Compound	Space group	Case	Functional	Remark	Result	measured
BiInSe2Te	R3m	sheet, 2 layers	PET-OMAD-S+D3(BJ) (machine-learned potential)	-	cleavage energy Ecl 0.71 J m⁻²	-
B2InP3	R3	Sn substitutional on B (4-fold site), 12.5% Sn doping	PBE+D2	-	theoretical highest occupied to lowest unoccupied eigenvalue gap 0.000 eV	-
SSeSn	P3m1	ultrathin sheet, thickness of 4 layers	PBE+D3	-	ionization potential (IP) 6.29 eV	-
AlAs (aluminum arsenide)	-	neutral vacancy on the As sublattice, cell size N_atoms = 54	DFT-LDA	doubtful: the moment doesn't fit the electron count, so bands are partly filled on this k-mesh	net spin magnetization integrated over the cell 0.750 μ_B; largest local magnetic moment (spin contribution) 0.137 μ_B	-
wurtzite cadmium sulphide	P63mc	-	r2SCAN meta-GGA	-	lattice constant a 4.168 Å; c-axis lattice parameter 6.773 Å	a = 5.83 Å
YCuAs2	P4/nmm	(100) surface, 3.9 Å film	vdW-DF	doubtful: it includes the strain energy of another functional's geometry	specific surface energy 0.95 J m⁻²	-
ordered Sn0.1Si0.4Ge0.5	Cm	-	LAK	-	electronic density of states near the Fermi level (within about 0.4 eV) 0.028 states/eV per atom	-
MnZnTe2	-	(10-10) film, about 11 Å thick	PW91	-	WF 4.85 eV	-
B1 barium sulfide	-	(110)-oriented surface, slab thickness = 6.8 Å	DFT (PBE)	-	E_vac − E_CBM 2.29 eV	BaS (cubic, Fm-3m): electron affinity 0.84 eV (800 K)
AlCCrNb	P-6m2	(11-20)-oriented surface, slab thickness = 6.0 Å	r2SCAN meta-GGA	doubtful	WF 3.80 eV	-
As5In6Sb	Cm	-	RPBE+D3	doubtful: it includes the strain energy of another functional's geometry	formation energy from the elements -0.21 eV atom⁻¹	-
Al2AsGaSb2	Imm2	(010)-oriented surface, slab thickness = 6.4 Å	r2SCAN meta-GGA	-	E_vac − E_CBM 4.80 eV	-
GaGeO7ScSi	P1	-	r2SCAN meta-GGA	-	lattice constant a 4.804 Å; lattice constant b 5.181 Å; c-axis lattice parameter 5.306 Å	-
ZrN	P63/mmc	(10-10) surface, 5.5 Å film	DFT (PBEsol)	-	mean NN distance 2.188 Å; separation of the film's two opposite outermost atomic planes 3.925 Å; min. internuclear distance 2.166 Å	-
PtS4Sn	P2/m	ultrathin sheet, 1 monolayer	DFT-LDA	-	E_vac − E_CBM 5.15 eV	-
α-alane	-	(11-20)-oriented surface, slab thickness = 11.2 Å	AM05	doubtful: it includes the strain energy of another functional's geometry	specific surface energy 0.57 J m⁻²	-